First-principles data

PBEsol predicts that hexagonal NbB₂ (r2SCAN-optimized geometry) has an average Fermi velocity of 8.79 ×10⁵ m/s. ωB97M-V without VV10//ωB97X-D3(BJ) predicts that gaseous ReI2 (name: rhenium diiodide) (remark: not checked against measurements) has an α_iso (static, electronic) of 17.4 Å3. harmonic transition-state theory on optB88-vdW//rev-vdW-DF2 predicts that the bond scission of adsorbed HCOO that gives CO₂* and H* on rhodium (211) (remark: the same calculation in rev-vdW-DF2 missed its lab check on barriers) has a decadic logarithm of the forward rate coefficient in s⁻¹ at 200 °C of 1.6, a decadic logarithm of the forward rate coefficient in s⁻¹ at 300 °C of 3.5, a decadic logarithm of the forward rate coefficient in s⁻¹ at 400 °C of 4.9 and a log10 kb (s⁻¹ per site, unit coverages) at 300 °C of 4.3. ωB97M-V//r²SCAN+rVV10 gives the ligand transfer F* + SiHCl(CH3)2 → H* + SiFCl(CH3)2, which hands H to a top In atom (originally bonded to 3 O and 3 F) on fluorinated bixbyite In2O3(111), with 3.4 F per nm² (1.78 nm² cell) (remark: not checked against measurements) an energy of adsorption before the reaction step (negative if bound) of -0.53 eV, a reaction energy ΔE = E(separated products) − E(separated reactants) of 0.21 eV, a reaction energy with products still adsorbed, relative to the separated reactants of -0.49 eV and a desorption energy of the gaseous reaction product of 0.70 eV. rev-vdW-DF2 predicts that the reaction Co(acac)2(g) + 2 SiH4(g) → CoSi2(s) + CH3CHCHC(CH3)O(g) + CH3CCH(g) + HCHO(g) + CO(g) + 3 H2(g) + H2O(g) (acac: acetylacetonate) (remark: this method missed its lab check, putting depositions too far uphill) has a reaction energy without zero-point or thermal corrections of 2.15 eV, a Gibbs free energy change at 200 °C for gaseous reactants and products each at 1 bar of -1.65 eV, a Gibbs free energy change at 300 °C for gaseous reactants and products each at 1 bar of -2.39 eV and a Gibbs free energy change at 400 °C for gaseous reactants and products each at 1 bar of -3.12 eV. transition-state theory on ωB97M-V//r²SCAN+rVV10 gives methoxo(methyl)bis(methylcyclopentadienyl)hafnium adsorbed on a full inhibitor layer of butanethiol (bound by BuSH + OH* → C4H9S* + H2O; 3.3 per nm²), less one molecule per cell, on amorphous HfO₂ surface with an OH density of 6.7 nm⁻² (cell footprint 1.19 nm², gas pressure set to 10 Pa) (remark: not checked against measurements; one patch of a glass that a learned potential made; with estimated vibrations) a log10(equilibrium coverage) of the molecularly adsorbed species at 250 °C, as a fraction of sites and with reactions neglected of -5.4. r²SCAN+rVV10 gives a Br atom (bonded to 3 Ru of the surface) of adsorbed atomic Br on bare Ru(0001) surface (adsorbed at an areal density of 0.99/nm²) a shortest Br–Ru bond length to the surface of 2.58 angstrom, a d_max(Br–Ru) to the surface of 2.59 angstrom and a z − z(top heavy atom of the adsorbate-free surface) of 2.1 angstrom. r²SCAN predicts that iron on a tantalum site at a coherent twin boundary (CTB) on (112) in cubic Ta (No. 229) (after a lateral shift from the ideal structure) (remark: not checked against measurements) has an E_seg at the site nearest the fault plane, negative for binding of 0.088 eV and a minimum segregation energy among sites near the fault, negative if attractive of -0.023 eV. scalar-relativistic MP2 predicts that an isolated neutral Pd–Ag atom pair (lowest-energy state found, classical scattering from the repulsive branch, as a function of c.m. collision energy) (remark: not checked against measurements; less sure, as one determinant describes the pair poorly) has a momentum-transport cross section for collisions at 100 eV of 5.11 Å². LDA gives wurtzite AlN with Zn on 16.7% of the cation sites and Zr on 16.7% of the cation sites ((0001) film at +1% biaxial strain, one quasi-random Al32Zn8Zr8N48 cell, single domain) (remark: not checked against measurements) a C11 of 303 GPa, a C12 of 141 GPa, a C13 of 127 GPa, a C33 of 231 GPa and a C44 of 94 GPa. RPBE ΔSCF on r²SCAN+rVV10 geometries predicts that a C atom (bonded to 2 O and C, and to Si of the surface) of intact adsorbed acetic acid on pristine NiSi(010) in the Pnma setting with b as the smallest lattice parameter (adsorbed at an areal density of 0.89/nm²) (remark: not checked against measurements; the thin slab distorts; the surface is metastable, as it has a lower form; at best metastable, as a reacted form is lower) has a vacuum-referenced C 1s binding-energy shift (work function of the adsorbate-free surface added) vs. gas-phase AcOH (C bonded to 2 O and C) of -3.64 eV. LC-ωPBE-D3(BJ)/SMD//B3LYP-D4 predicts that the aqueous reaction H3PO4 + In(OH)2(OGa(OH)2(H2O))(H2O) → P(O)(OH)2(OIn(OH)2(H2O)) + Ga(OH)3(H2O) (undissociated species, c = 1 mol/L, pure H2O as implicit solvent only) (remark: checked against only a few measurements) has a ΔG at 25 °C of -11.0 kJ mol⁻¹. scalar-relativistic r²SCAN gives an isolated neutral Ca–Xe atom pair (Ca → Xe (at rest), vs. E_lab, classical scattering on the repulsive part of V(r), lowest state found) (remark: not checked against measurements) a nuclear stopping cross section at 131 eV of 247 eV Å², a nuclear stopping cross section at 392 eV of 427 eV Å², a nuclear stopping cross section at 1305 eV of 693 eV Å² and a nuclear stopping cross section at 3916 eV of 1030 eV Å². LAK predicts that YRu3B2 (P6/mmm) (r2SCAN structure) has a G/A (ballistic) across (0001) of 0.780 ×10¹⁵ S/m², a G/A (ballistic) across (10-10) of 0.592 ×10¹⁵ S/m², a G/A (ballistic) across (11-20) of 0.594 ×10¹⁵ S/m² and a G/A (ballistic) across (10-11) of 0.741 ×10¹⁵ S/m². r²SCAN+rVV10 gives polar orthorhombic (Pca21) ZrO2 ((101) film at +3% biaxial strain) (remark: not checked against measurements) an a-axis lattice constant of 5.294 angstrom, a unit-cell dimension along the b axis of 5.213 angstrom and a c-axis lattice constant of 5.093 angstrom. r²SCAN+rVV10//rev-vdW-DF2 predicts that the solid phase of Sc(C₅H₅)₃ (molecular crystal, space group P212121, 4 formula units per primitive cell, hypothetical packing copied from the Yb analogue) (remark: the same calculation in rev-vdW-DF2 missed its lab check on differences between like compounds; melting and decomposition are ignored) has a log10 of the vapor pressure in Pa at 25 °C of -5.2, a log10 of the vapor pressure in Pa at 125 °C of 0.0, a log10 of the vapor pressure in Pa at 175 °C of 1.7, a log10 of the vapor pressure in Pa at 225 °C of 3.0 and a temperature at which the vapour pressure of the solid reaches 1 Torr of 463 K. r²SCAN predicts that antipolar orthorhombic (Pbca) ZrO₂ doped with 18.8 cat.% Gd, charge-compensated by oxygen vacancies on 4.69% of the O sites (0 GPa, Zr₂₆Gd₆O₆₁ quasirandom supercell, single configuration) (remark: not checked against measurements; the antipolar phase is strongly distorted; a more distorted form of the stress-free antipolar phase is lower) has a pseudocubic short-axis length of 5.121 angstrom, a second-longest pseudocubic lattice parameter of 5.185 angstrom and a longest cell edge in the pseudocubic setting of 5.286 angstrom. rev-vdW-DF2//r²SCAN+rVV10 predicts that the reaction Cl* + H* → HCl(g) (recombinative desorption) at facing atoms of two dimer rows (Si-Cl and Ge-H) on otherwise H-covered Si(001)-2×1 (2.36 nm² cell) (remark: not checked against measurements; a state with two lone dangling bonds may have a lower, spin-polarized form) has a reaction energy to the separated products of 2.82 eV. HSE06 on r²SCAN geometries gives an O atom (neighbours In at 2.08 Å (which has 5 O), In at 2.17 Å (4 O), In at 2.19 Å (5 O); 2.56 Å from the defect) at an O vacancy (charge +1; the missing O was bonded to 2 In and 2 Zn; nearest metals In at 1.7 Å, Zn at 2.2 Å, Zn at 2.5 Å, In at 2.6 Å and Zn at 2.9 Å) in amorphous In-Zn-O with In:Zn = 1:2 (remark: not checked against measurements; a learned potential made the glass; it may ionize in a larger cell; this form is never the stable one in HSE06) a contact hyperfine parameter for O-17 of -56.1 MHz, a smallest-magnitude principal value of the ¹⁷O hyperfine tensor of -43.6 MHz, a principal ¹⁷O hyperfine coupling constant of intermediate magnitude of -43.8 MHz and a ¹⁷O hyperfine tensor eigenvalue of greatest magnitude of -80.7 MHz. HSE06-D3(BJ)//r²SCAN+rVV10 gives the reaction Br* + H* → HBr(g) (recombinative desorption) at two bonded surface atoms (Si-Br and C-H) on otherwise H-covered 4H-SiC(11-20) (1.07 nm² cell) (remark: r2SCAN+rVV10 missed its lab check on barriers; the saddle may be that of another motion) an activation energy barrier (Ea) of 3.77 eV, an activation energy of the reverse reaction starting from the adsorbed products of 0.07 eV and a ΔE‡_overall, largest rise from any state to a subsequent one, desorption step included of 4.17 eV. RPBE on r²SCAN geometries gives Mo_i in amorphous Ni₅₅W₄₅ (atom relaxed after insertion at the largest voids, unweighted mean over sites) (remark: not checked against measurements; a learned potential made the glass; other atoms move most in some hops) an E_sol at the saddle point of the easiest hop, referenced to bulk Mo of 2.70 eV. r²SCAN+rVV10 gives one Zn atom on free-standing monolayer 1H-MoS2 with a 21.8° tilt boundary of pentagons and heptagons, with Mo-Mo bonds (where it lands) a Bader charge on the Zn atom of 0.60 e, a Hirshfeld spin population of Zn, N↑ − N↓ of 0.01 μ_B, a total magnetic moment of 2 μ_B, a shortest Zn-S distance of 2.25 angstrom and a shortest Zn-Mo distance of 2.60 angstrom. r²SCAN+rVV10//rev-vdW-DF2 gives the reaction MoOBr3* → MoBr3* + O* on Mo/Si-terminated tetragonal MoSi2(110) (remark: the same calculation in rev-vdW-DF2 missed its lab check; no saddle, as the path falls straight to the products) a ΔE_max of the proposed path vs. adsorbed reactant of 0.45 eV. PBEsol (partly with r²SCAN force constants) + T-matrix and Boltzmann transport gives Li_Zn in wurtzite ZnO (No. 186) (defects of charge -1 at 1×10²⁰ cm⁻³, no scattering by free electrons or holes, mean over crystal directions) (remark: the same calculation in r2SCAN missed its lab check on dopants that give free carriers; the defect's scattering is probably a little low) a drop in κ_lat at room temperature of 18 % and a defect contribution to the thermal resistivity at room temperature of 4.6 m K/kW.